Simulation summary

Task: estimate the PBE+D3(BJ) result for a Pb substitutional on Bi (PbBi) in rhombohedral lithium bismuth sulfide (Li₃BiS₃) in R3c, No. 161 (x_Pb = 25%).
Answer: net spin magnetization integrated over the cell 0.912 μ_B and maximum atom-resolved spin moment 0.105 μ_B

Q: What does PBEsol give for neutral antisite Ru on the Mn sublattice (RuMn) in hexagonal Mn-Ru compound MnRu₃ in P6₃/mmc, No. 194 (supercell of 24 atoms) (remark: doubtful)?
A: The net spin magnetization integrated over the cell is 0.017 μ_B and the maximum atom-resolved spin moment is 0.012 μ_B.

Q: What does HSE06 give for Mn substituting for Si in diamond cubic Si in Fd-3m (1 in 54)?
A: The net spin magnetization integrated over the cell is 1 μ_B and the maximum atom-resolved spin moment is 2.990 μ_B.

Task: estimate the PBEsol result for F substituting for O (site 16 of 16) in Ba3SrMo4O16 in P1 (1 in 32).
Answer: net spin magnetization integrated over the cell 1 μ_B and maximum atom-resolved spin moment 0.351 μ_B

Task: estimate the PBE+D3 result for a neutral Zn vacancy (VZn) in trigonal ZnSiN₂ in P3m1, No. 156 (supercell of 36 atoms) (remark: doubtful).
Answer: net spin magnetization integrated over the cell 0.222 μ_B and maximum atom-resolved spin moment 0.082 μ_B

Q: What does SCAN give for a neutral Nb vacancy (VNb) in monoclinic tantalum niobium oxide (TaNbO₅) in Pm, No. 6 (supercell of 28 atoms) (remark: doubtful: the moment doesn't fit the electron count, so bands are partly filled on this k-mesh)?
A: The net spin magnetization integrated over the cell is 0.846 μ_B and the maximum atom-resolved spin moment is 0.448 μ_B.

Task: estimate the PBEsol+D3(BJ) result for a neutral H interstitial (Hᵢ) in tetragonal silver cadmium oxide (Ag₂CdO₄) in I4₁/amd, No. 141 (supercell of 28 atoms) (remark: doubtful: the moment doesn't fit the electron count, so bands are partly filled on this k-mesh).
Answer: net spin magnetization integrated over the cell 0.532 μ_B and maximum atom-resolved spin moment 0.065 μ_B

Q: What does r2SCAN give for a neutral La vacancy (VLa) (site 2 of 2) in cubic La₂O₃ (supercell of 40 atoms)?
A: The net spin magnetization integrated over the cell is 3 μ_B and the maximum atom-resolved spin moment is 0.174 μ_B.

Q: What does PBE give for a neutral P vacancy (site 4 of 4) in TaNb6P7 in P-6m2 (42-atom cell) (remark: doubtful: the moment doesn't fit the electron count, so bands are partly filled on this k-mesh)?
A: The net spin magnetization integrated over the cell is 0.504 μ_B and the maximum atom-resolved spin moment is 0.031 μ_B.

Task: estimate the PW91 result for an Ag substitutional on Si (AgSi) (site 1 of 2) in orthorhombic GeSi₃O₈ in Immm, No. 71 (1 in every 9 substituted) (remark: doubtful: the moment doesn't fit the electron count, so bands are partly filled on this k-mesh).
Answer: net spin magnetization integrated over the cell 0.500 μ_B and maximum atom-resolved spin moment 0.200 μ_B

Task: estimate the r2SCAN+rVV10 result for Pb substituting for Li in LiH in Fm-3m (1 in 27) (remark: doubtful).
Answer: net spin magnetization integrated over the cell 0.092 μ_B and maximum atom-resolved spin moment 0.004 μ_B

Task: estimate the LAK result for a N substitutional on O (NO) (next to 3 Al and 1 Ga) in β-GaAlO₃ in C2/m, No. 12 (x_N = 16.7%).
Answer: net spin magnetization integrated over the cell 1 μ_B and maximum atom-resolved spin moment 0.546 μ_B

Task: estimate the PBEsol result for a neutral F interstitial (Fᵢ) in cubic Mg₂SiO₄ in Fd3̄m, No. 227 (supercell of 28 atoms).
Answer: net spin magnetization integrated over the cell 1 μ_B and maximum atom-resolved spin moment 0.532 μ_B

Q: What does PBE+D3 give for a S substitutional on N (SN) (site 3 of 3) in orthorhombic BaSi₆N₈ in Imm2, No. 44 (1 in every 16 substituted) (remark: doubtful)?
A: The net spin magnetization integrated over the cell is 0.111 μ_B and the maximum atom-resolved spin moment is 0.098 μ_B.

Q: What does PBE give for V substituting for Sn (site 2 of 2) in SnSiO4 in P2 (1 in 6)?
A: The net spin magnetization integrated over the cell is 0.927 μ_B and the maximum atom-resolved spin moment is 0.682 μ_B.

Q: What does r2SCAN give for a neutral Al vacancy (VAl) (site 4 of 4) in monoclinic Ga₂Al₄PAs₅ in Cm, No. 8 (supercell of 36 atoms) (remark: doubtful)?
A: The net spin magnetization integrated over the cell is 0.260 μ_B and the maximum atom-resolved spin moment is 0.043 μ_B.

Q: What does PBEsol give for a neutral Cl vacancy (3-fold site) in orthorhombic BaCl2 in Pnma (24-atom cell)?
A: The net spin magnetization integrated over the cell is 1 μ_B and the maximum atom-resolved spin moment is 0.031 μ_B.

Task: estimate the LDA result for a neutral Ga-on-Cr antisite in CrGaO3 in R3c (40-atom cell).
Answer: net spin magnetization integrated over the cell 21 μ_B and maximum atom-resolved spin moment 3.026 μ_B

Task: estimate the PBE result for a Fe substitutional on Zn (FeZn) in wurtzite ZnS in P6₃mc, No. 186 (x_Fe = 12.5%).
Answer: net spin magnetization integrated over the cell 4 μ_B and maximum atom-resolved spin moment 3.282 μ_B

Task: estimate the PBEsol result for a neutral F interstitial (Fᵢ) in rhombohedral Mg₂BVO₆ in R3, No. 146 (supercell of 40 atoms).
Answer: net spin magnetization integrated over the cell 1 μ_B and maximum atom-resolved spin moment 0.265 μ_B

Task: estimate the PBE+D3(BJ) result for an Al substitutional on Hf (AlHf) (site 1 of 2) in trigonal HfSeS in P3m1, No. 156 (1 in every 8 substituted) (remark: doubtful).
Answer: net spin magnetization integrated over the cell 0.254 μ_B and maximum atom-resolved spin moment 0.020 μ_B

Q: What does LDA give for As substituting for S (next to 2 Zr) in CaZrS3 in Pnma (1 in 24) (remark: doubtful: the moment doesn't fit the electron count, so bands are partly filled on this k-mesh)?
A: The net spin magnetization integrated over the cell is 0.779 μ_B and the maximum atom-resolved spin moment is 0.377 μ_B.

Q: What does PBE+D4 give for a neutral Ga vacancy (VGa) (site 2 of 7) in triclinic indium gallium selenide (InGa₇Se₈) in P1, No. 1 (supercell of 32 atoms) (remark: doubtful)?
A: The net spin magnetization integrated over the cell is 0.186 μ_B and the maximum atom-resolved spin moment is 0.029 μ_B.

Task: estimate the LDA result for a neutral Mg vacancy (VMg) in normal spinel Mg₂TiO₄ (supercell of 28 atoms).
Answer: net spin magnetization integrated over the cell 2 μ_B and maximum atom-resolved spin moment 0.308 μ_B

Q: What does PBE+D4 give for Zn substituting for Ga in InGaSe2 in P-3m1 (under -1.2% of biaxial strain in the (0001) plane, 1 in 8) (remark: doubtful: the moment doesn't fit the electron count, so bands are partly filled on this k-mesh)?
A: The net spin magnetization integrated over the cell is 0.555 μ_B and the maximum atom-resolved spin moment is 0.069 μ_B.

Task: estimate the PBE result for a Mg substitutional on Li (MgLi) (site 1 of 2) in rhombohedral lithium tantalum niobium oxide (Li₂TaNbO₆) in R3, No. 146 (1 in every 8 substituted) (remark: doubtful).
Answer: net spin magnetization integrated over the cell 0.201 μ_B and maximum atom-resolved spin moment 0.059 μ_B

Task: estimate the PBE result for an Ag substitutional on Mg (AgMg) (site 2 of 2) in monoclinic magnesium mercury zinc telluride (Mg₂HgZn₂Te₅) in Cm, No. 8 (1 in every 6 substituted) (remark: doubtful).
Answer: net spin magnetization integrated over the cell 0.003 μ_B and maximum atom-resolved spin moment 0.000 μ_B

Q: What does PBEsol give for a neutral Cu interstitial in Mg2TiGeO6 in R3 (40-atom cell) (remark: doubtful)?
A: The net spin magnetization integrated over the cell is 0.337 μ_B and the maximum atom-resolved spin moment is 0.121 μ_B.

Task: estimate the revPBE result for a neutral Li vacancy (VLi) in cubic lithium magnesium fluoride (Li₆MgF₈) in Fm3̄m, No. 225 (supercell of 30 atoms).
Answer: net spin magnetization integrated over the cell 1 μ_B and maximum atom-resolved spin moment 0.127 μ_B

Task: estimate the r2SCAN result for a Bi substitutional on Ge (BiGe) in zinc-blende SiGe in F4̄3m, No. 216 (1 in every 16 substituted) (remark: doubtful).
Answer: net spin magnetization integrated over the cell 0.333 μ_B and maximum atom-resolved spin moment 0.011 μ_B

Task: estimate the r2SCAN+D3(BJ) result for a neutral Te-on-Ga antisite (site 4 of 4) in Ga4TeSeS2 in P3m1 (32-atom cell) (remark: doubtful).
Answer: net spin magnetization integrated over the cell 0.998 μ_B

Q: What does PBEsol give for a Cu substitutional on Co (CuCo) (site 2 of 4) in orthorhombic Ti-Nb-Co-Al compound Ti₂NbCo₈Al in Pmm2, No. 25 (1 in every 16 substituted) (remark: doubtful)?
A: The net spin magnetization integrated over the cell is 0.163 μ_B.